Computed values

At the RPBE//rev-vdW-DF2 level, the elementary step IrF3* + * → IrF2* + F* on Ir(111) shows an activation barrier from the adsorbed reactant of 0.43 eV.

At the r2SCAN+rVV10 level, a slab model of the tetragonal HfO2 (100) surface (P42/nmc, free-standing, 8 cation layers) (1 adsorbed NH3 per face per 37 Å² surface unit cell, indices based on a 3.6 × 3.6 × 5.2 Å unit cell) (remark: the same calculation in HSE06 missed its lab check; it may have no barrier to the lower form; sensitive to the arrangement of H; only metastable; the k-mesh can miss a band edge) shows an ionisation energy (from the bulk band edge, mean of both faces) of 6.28 eV.

According to PBEsol on r2SCAN+rVV10 geometries, a free-standing (101) film of 6 cation layers cut from tetragonal (P42/nmc) HfO2 (indexed on a 3.6 × 3.6 × 5.2 Å cell, bare, doped with 2 Sc for Hf and 1 O vacancy per 45 Å² cell, dopants in the second cation layer) (remark: the same calculation in r2SCAN+rVV10 missed its lab check; the doped film is only metastable; includes the doped film's leaving its phase with the dopants in the middle) has a segregation energy from the film's middle (negative if favorable) of 0.06 eV per Sc.

At the r2SCAN+rVV10//rev-vdW-DF2 level, the surface dissociation step HCN* + * → CN* + H* on Co/Si-terminated CoSi2(110) (remark: the same calculation in rev-vdW-DF2 missed its lab check) shows an activation barrier from the adsorbed reactant of 1.09 eV and an energy of the transition state relative to the gas-phase reactant of -0.66 eV.